Calculated properties

TASK on r2SCAN geometries predicts that Si (Fd-3m) with Sb on 3.12% of the Si sites (1.5×10²¹ cm⁻³) (periodic array of neutral dopants, at the undoped r2SCAN lattice, no spin-orbit coupling) (remark: the same calculation in HSE06 missed its lab check) has a theoretical ΔEg (undoped host, same electron density, jellium background) of -0.034 eV, a m*e,opt of the undoped host at matched carrier density with jellium compensation of 0.357 m_0 and a bare free-carrier plasmon energy of the impurity-free host with the same number of added electrons in jellium of 2.45 eV. TASK on r2SCAN geometries predicts that InAs:Si (F-43m, N_Si = 2.8×10²⁰ cm⁻³, 1.56% of In sites) (periodic array of neutral dopants, at the undoped r2SCAN+rVV10 lattice, no spin-orbit coupling) (remark: the same calculation in HSE06 missed its lab check) has a theoretical ΔEg (undoped host, same electron density, jellium background) of -0.011 eV. HSE06 on r2SCAN+rVV10 geometries predicts that the 2H polytype of WS2 (P63/mmc) with bromine replacing 6.25% of the sulfur (2.3×10²¹ dopant atoms per cm³) (bulk layered crystal, periodic array of neutral dopants, at the undoped r2SCAN+rVV10 lattice, no spin-orbit coupling) (remark: this method missed its lab check) has a theoretical ΔEg (undoped host, same electron density, jellium background) of -0.037 eV. r2SCAN on r2SCAN+rVV10 geometries predicts that the 2H polytype of MoSe2 (P63/mmc) with bromine replacing 6.25% of the selenium (2.0×10²¹ dopant atoms per cm³) (bulk layered crystal, periodic array of neutral dopants, at the undoped r2SCAN+rVV10 lattice, no spin-orbit coupling) (remark: the same calculation in HSE06 missed its lab check) has a theoretical ΔEg (undoped host, same electron density, jellium background) of -0.010 eV. DFT-r2SCAN gives Si3Ge (P-4m2) doped with 3.8×10²⁰ cm⁻³ phosphorus (3.12% of the Ge sites) (ordered alloy, periodic array of neutral dopants, at the undoped r2SCAN lattice, no spin-orbit coupling) (remark: the same calculation in HSE06 missed its lab check) a theoretical ΔEg (undoped host, same electron density, jellium background) of 0.000 eV. LAK on r2SCAN geometries gives Ta-doped InGaZnO4 (R3m, 6.25% of Ga sites, 7.7×10²⁰ cm⁻³) (crystal with Ga and Zn in separate layers, periodic array of neutral dopants, at the undoped r2SCAN lattice, no spin-orbit coupling) (remark: the same calculation in HSE06 missed its lab check) a theoretical ΔEg (undoped host, same electron density, jellium background) of 0.020 eV, an increase in the optical gap ΔEg,opt (undoped host, equal electron density in jellium) of 1.433 eV, a m*e,opt of the undoped host at matched carrier density with jellium compensation of 0.496 m_0 and a bare free-carrier plasmon energy of the impurity-free host with the same number of added electrons in jellium of 2.06 eV. DFT-r2SCAN predicts that 4H-SiC (P63mc) with As on 2.08% of the C sites (1.0×10²¹ cm⁻³) (periodic array of neutral dopants, site beside 4 Si (hexagonal), at the undoped r2SCAN lattice, site symmetry 3m, no spin-orbit coupling) (remark: the same calculation in HSE06 missed its lab check; another form is close in energy, and other methods may prefer it) has a theoretical ΔEg (undoped host, same electron density, jellium background) of -0.009 eV, a m*e,opt of the undoped host at matched carrier density with jellium compensation of 0.429 m_0 and a bare free-carrier plasmon energy of the impurity-free host with the same number of added electrons in jellium of 1.80 eV. DFT-r2SCAN gives SiGe:Ga (F-43m, N_Ga = 3.7×10²⁰ cm⁻³, 1.56% of Si sites) (ordered alloy, periodic array of neutral dopants, at the undoped r2SCAN lattice, no spin-orbit coupling) (remark: the same calculation in HSE06 missed its lab check) a theoretical shift in band-gap energy when the undoped host is given as many holes, balanced by a uniform negative background charge of 0.008 eV, an optical mass m_opt with the acceptors replaced by host atoms and jellium at the same hole count of 0.299 m_0 and an unscreened plasma frequency ħω_p (undoped host, same hole density, compensating jellium) of 1.30 eV. DFT-r2SCAN gives InGaZnO4 (R3m) with Sn on 25% of the Ga sites (3.1×10²¹ cm⁻³) (crystal with Ga and Zn in separate layers, periodic array of neutral dopants, at the undoped r2SCAN lattice, no spin-orbit coupling) (remark: the same calculation in HSE06 missed its lab check) a theoretical ΔEg (undoped host, same electron density, jellium background) of -0.003 eV, an increase in the optical gap ΔEg,opt (undoped host, equal electron density in jellium) of 1.999 eV, a m*e,opt of the undoped host at matched carrier density with jellium compensation of 0.656 m_0 and a bare free-carrier plasmon energy of the impurity-free host with the same number of added electrons in jellium of 2.54 eV. DFT-r2SCAN gives Br-doped β-Ga2O3 (C2/m, 5.56% of O sites substituted, 3.2×10²¹ cm⁻³) (periodic array of neutral dopants, site beside 3 Ga (1 of them tetrahedral), at the undoped r2SCAN lattice, no spin-orbit coupling) (remark: the same calculation in HSE06 missed its lab check; forms that distort the whole host were lower) a theoretical ΔEg (undoped host, same electron density, jellium background) of -0.043 eV, an increase in the optical gap ΔEg,opt (undoped host, equal electron density in jellium) of 1.880 eV, a m*e,opt of the undoped host at matched carrier density with jellium compensation of 0.591 m_0 and a bare free-carrier plasmon energy of the impurity-free host with the same number of added electrons in jellium of 2.72 eV. LAK on r2SCAN geometries gives InAs (F-43m) with S on 3.12% of the As sites (5.6×10²⁰ cm⁻³) (periodic array of neutral dopants, at the undoped r2SCAN+rVV10 lattice, no spin-orbit coupling) (remark: the same calculation in HSE06 missed its lab check) a theoretical ΔEg (undoped host, same electron density, jellium background) of -0.007 eV. TASK on r2SCAN geometries gives bulk Si (Fd-3m) containing B_Si defects at a site fraction of 0.781% (3.9×10²⁰ cm⁻³) (periodic array of neutral dopants, at the undoped r2SCAN lattice, no spin-orbit coupling) (remark: the same calculation in HSE06 missed its lab check) a theoretical shift in band-gap energy when the undoped host is given as many holes, balanced by a uniform negative background charge of 0.009 eV, an optical mass m_opt with the acceptors replaced by host atoms and jellium at the same hole count of 0.314 m_0 and an unscreened plasma frequency ħω_p (undoped host, same hole density, compensating jellium) of 1.30 eV. TASK on r2SCAN geometries predicts that InGaZnO4 (R3m) with Sb on 11.1% of the Zn sites (1.4×10²¹ cm⁻³) (crystal with Ga and Zn in separate layers, periodic array of neutral dopants, at the undoped r2SCAN lattice, no spin-orbit coupling) (remark: the same calculation in HSE06 missed its lab check) has a theoretical ΔEg (undoped host, same electron density, jellium background) of -0.034 eV, an increase in the optical gap ΔEg,opt (undoped host, equal electron density in jellium) of 1.243 eV, a m*e,opt of the undoped host at matched carrier density with jellium compensation of 0.473 m_0 and a bare free-carrier plasmon energy of the impurity-free host with the same number of added electrons in jellium of 1.99 eV. LAK on r2SCAN geometries predicts that crystalline SiGe (F-43m) containing 6.25 Sb_Ge impurities per hundred Ge sites (1.5×10²¹ cm⁻³) (ordered alloy, periodic array of neutral dopants, at the undoped r2SCAN lattice, no spin-orbit coupling) (remark: the same calculation in HSE06 missed its lab check) has a theoretical ΔEg (undoped host, same electron density, jellium background) of -0.008 eV. LAK on r2SCAN geometries predicts that Te-doped GaN (P63mc, 2.78% of N sites substituted, 1.2×10²¹ cm⁻³) (periodic array of neutral dopants, at the undoped r2SCAN lattice, no spin-orbit coupling) (remark: the same calculation in HSE06 missed its lab check) has a theoretical ΔEg (undoped host, same electron density, jellium background) of -0.022 eV, an increase in the optical gap ΔEg,opt (undoped host, equal electron density in jellium) of 1.471 eV, a m*e,opt of the undoped host at matched carrier density with jellium compensation of 0.459 m_0 and a bare free-carrier plasmon energy of the impurity-free host with the same number of added electrons in jellium of 1.91 eV. TASK on r2SCAN geometries gives the P6₃mc phase of ZnO with 1.39% of its zinc atoms replaced by zirconium (5.9×10²⁰ cm⁻³) (periodic array of neutral dopants, at the undoped r2SCAN lattice, no spin-orbit coupling) (remark: the same calculation in HSE06 missed its lab check) a theoretical ΔEg (undoped host, same electron density, jellium background) of -0.061 eV, an increase in the optical gap ΔEg,opt (undoped host, equal electron density in jellium) of 1.230 eV, a m*e,opt of the undoped host at matched carrier density with jellium compensation of 0.458 m_0 and a bare free-carrier plasmon energy of the impurity-free host with the same number of added electrons in jellium of 1.88 eV. TASK on r2SCAN geometries predicts that Si3Ge (space group P-4m2) in which Ga replaces 2.08% of the Ge atoms (2.5×10²⁰ cm⁻³) (ordered alloy, periodic array of neutral dopants, at the undoped r2SCAN lattice, no spin-orbit coupling) (remark: the same calculation in HSE06 missed its lab check) has a theoretical shift in band-gap energy when the undoped host is given as many holes, balanced by a uniform negative background charge of 0.006 eV, an optical mass m_opt with the acceptors replaced by host atoms and jellium at the same hole count of 0.287 m_0 and an unscreened plasma frequency ħω_p (undoped host, same hole density, compensating jellium) of 1.10 eV. TASK on r2SCAN+rVV10 geometries gives 2H-phase MoS2 (P63/mmc) with 4.17% V-for-Mo substitution (dopant concentration 7.7×10²⁰ cm⁻³) (bulk layered crystal, periodic array of neutral dopants, at the undoped r2SCAN+rVV10 lattice, no spin-orbit coupling) (remark: the same calculation in HSE06 missed its lab check; the band edge that is followed isn't the host's outermost in this method) a theoretical shift in band-gap energy when the undoped host is given as many holes, balanced by a uniform negative background charge of 0.007 eV. HSE06 on r2SCAN+rVV10 geometries gives 2H-WSe2 (P63/mmc) with As on 2.08% of the Se sites (6.7×10²⁰ cm⁻³) (bulk layered crystal, periodic array of neutral dopants, at the undoped r2SCAN+rVV10 lattice, no spin-orbit coupling) (remark: this method missed its lab check) a theoretical shift in band-gap energy when the undoped host is given as many holes, balanced by a uniform negative background charge of -0.030 eV. TASK on r2SCAN geometries gives bulk Ge (Fd-3m) containing Te_Ge defects at a site fraction of 1.85% (8.1×10²⁰ cm⁻³) (periodic array of neutral dopants, at the undoped r2SCAN lattice, no spin-orbit coupling, conduction band edge taken at L) (remark: the same calculation in HSE06 missed its lab check; the band edge that is followed isn't the host's outermost in this method) a theoretical ΔEg (undoped host, same electron density, jellium background) of -0.028 eV. DFT-r2SCAN gives crystalline SiGe (F-43m) containing 6.25 P_Ge impurities per hundred Ge sites (1.5×10²¹ cm⁻³) (ordered alloy, periodic array of neutral dopants, at the undoped r2SCAN lattice, no spin-orbit coupling) (remark: the same calculation in HSE06 missed its lab check) a theoretical ΔEg (undoped host, same electron density, jellium background) of -0.017 eV. TASK on r2SCAN geometries gives bulk Si (Fd-3m) containing Bi_Si defects at a site fraction of 0.781% (3.9×10²⁰ cm⁻³) (periodic array of neutral dopants, at the undoped r2SCAN lattice, no spin-orbit coupling) (remark: the same calculation in HSE06 missed its lab check) a theoretical ΔEg (undoped host, same electron density, jellium background) of -0.009 eV, a m*e,opt of the undoped host at matched carrier density with jellium compensation of 0.317 m_0 and a bare free-carrier plasmon energy of the impurity-free host with the same number of added electrons in jellium of 1.30 eV. DFT-r2SCAN gives heavily doped InGaZnO4 (R3m) in which 3.1×10²¹ silicon atoms per cm³ replace 25% of the gallium atoms (crystal with Ga and Zn in separate layers, periodic array of neutral dopants, at the undoped r2SCAN lattice, no spin-orbit coupling) (remark: the same calculation in HSE06 missed its lab check) a theoretical ΔEg (undoped host, same electron density, jellium background) of -0.003 eV, an increase in the optical gap ΔEg,opt (undoped host, equal electron density in jellium) of 1.999 eV, a m*e,opt of the undoped host at matched carrier density with jellium compensation of 0.656 m_0 and a bare free-carrier plasmon energy of the impurity-free host with the same number of added electrons in jellium of 2.54 eV. DFT-r2SCAN predicts that Sb-substituted 3C-SiC (F-43m, 1.56% of the C sublattice, dopant concentration 7.6×10²⁰ cm⁻³) (periodic array of neutral dopants, at the undoped r2SCAN lattice, no spin-orbit coupling) (remark: the same calculation in HSE06 missed its lab check) has a theoretical ΔEg (undoped host, same electron density, jellium background) of -0.006 eV, a m*e,opt of the undoped host at matched carrier density with jellium compensation of 0.343 m_0 and a bare free-carrier plasmon energy of the impurity-free host with the same number of added electrons in jellium of 1.74 eV. LAK on r2SCAN geometries predicts that crystalline GaAs (F-43m) containing 6.25 Te_As impurities per hundred As sites (1.4×10²¹ cm⁻³) (periodic array of neutral dopants, at the undoped r2SCAN lattice, no spin-orbit coupling) (remark: the same calculation in HSE06 missed its lab check) has a theoretical ΔEg (undoped host, same electron density, jellium background) of -0.011 eV. DFT-r2SCAN predicts that the P6₃mc phase of ZnO with 2.08% of its zinc atoms replaced by indium (8.8×10²⁰ cm⁻³) (periodic array of neutral dopants, at the undoped r2SCAN lattice, no spin-orbit coupling) (remark: the same calculation in HSE06 missed its lab check) has a theoretical ΔEg (undoped host, same electron density, jellium background) of -0.018 eV, an increase in the optical gap ΔEg,opt (undoped host, equal electron density in jellium) of 1.162 eV, a m*e,opt of the undoped host at matched carrier density with jellium compensation of 0.437 m_0 and a bare free-carrier plasmon energy of the impurity-free host with the same number of added electrons in jellium of 1.67 eV. TASK on r2SCAN geometries predicts that GaAs:Zn (F-43m, N_Zn = 6.9×10²⁰ cm⁻³, 3.12% of Ga sites) (periodic array of neutral dopants, at the undoped r2SCAN lattice, no spin-orbit coupling) (remark: the same calculation in HSE06 missed its lab check) has a theoretical shift in band-gap energy when the undoped host is given as many holes, balanced by a uniform negative background charge of 0.009 eV, a blue shift of the absorption edge of the undoped host at the same hole concentration in jellium of 0.429 eV, an optical mass m_opt with the acceptors replaced by host atoms and jellium at the same hole count of 0.402 m_0 and an unscreened plasma frequency ħω_p (undoped host, same hole density, compensating jellium) of 1.54 eV. DFT-r2SCAN gives ZnO (P63mc) with Ti on 2.78% of the Zn sites (1.2×10²¹ cm⁻³) (periodic array of neutral dopants, at the undoped r2SCAN lattice, no spin-orbit coupling) (remark: the same calculation in HSE06 missed its lab check) a theoretical ΔEg (undoped host, same electron density, jellium background) of -0.050 eV, an increase in the optical gap ΔEg,opt (undoped host, equal electron density in jellium) of 1.854 eV, a m*e,opt of the undoped host at matched carrier density with jellium compensation of 0.565 m_0 and a bare free-carrier plasmon energy of the impurity-free host with the same number of added electrons in jellium of 2.40 eV. HSE06 on r2SCAN geometries gives bulk Si (Fd-3m) containing Sb_Si defects at a site fraction of 0.781% (3.9×10²⁰ cm⁻³) (periodic array of neutral dopants, at the undoped r2SCAN lattice, no spin-orbit coupling) (remark: this method missed its lab check) a theoretical ΔEg (undoped host, same electron density, jellium background) of -0.014 eV, a m*e,opt of the undoped host at matched carrier density with jellium compensation of 0.332 m_0 and a bare free-carrier plasmon energy of the impurity-free host with the same number of added electrons in jellium of 1.27 eV. HSE06 on r2SCAN geometries gives Ge (Fd-3m) with As on 1.85% of the Ge sites (8.1×10²⁰ cm⁻³) (periodic array of neutral dopants, at the undoped r2SCAN lattice, no spin-orbit coupling, conduction band edge taken at L) (remark: this method missed its lab check; the band edge that is followed isn't the host's outermost in this method) a theoretical ΔEg (undoped host, same electron density, jellium background) of -0.035 eV. LAK on r2SCAN geometries gives bulk Ge (Fd-3m) containing Bi_Ge defects at a site fraction of 1.56% (6.8×10²⁰ cm⁻³) (periodic array of neutral dopants, at the undoped r2SCAN lattice, no spin-orbit coupling, conduction band edge taken at L) (remark: the same calculation in HSE06 missed its lab check) a theoretical ΔEg (undoped host, same electron density, jellium background) of -0.007 eV. LAK on r2SCAN geometries gives 4H-SiC (space group P6₃mc) in which B replaces 2.08% of the Si atoms (1.0×10²¹ cm⁻³) (periodic array of neutral dopants, site beside 4 C (hexagonal), at the undoped r2SCAN lattice, site symmetry 3m, no spin-orbit coupling) (remark: the same calculation in HSE06 missed its lab check; another form is close in energy, and other methods may prefer it) a theoretical shift in band-gap energy when the undoped host is given as many holes, balanced by a uniform negative background charge of 0.026 eV, an optical mass m_opt with the acceptors replaced by host atoms and jellium at the same hole count of 1.07 m_0 and an unscreened plasma frequency ħω_p (undoped host, same hole density, compensating jellium) of 1.14 eV.